| formula | case | theory | remark | shortest bond length N-C [Å] | longest bond length N-C [Å] | bond length N-Sn [Å] | height above the adsorbate-free surface's top heavy atom [Å] |
|---|---|---|---|---|---|---|---|
| surface-fluorinated (-111)-oriented monoclinic HfO2 (fluorine areal density 18.3 nm⁻²) | N atom (bonded to 2 C and Sn; one of 2 alike) of intact adsorbed Sn(NMe2)4, surface coverage 0.76 nm⁻² | r²SCAN+rVV10 | the surface is metastable, as it has a lower form; a bond of the surface opens | 1.45 | 1.46 | 2.01 | 3.9 |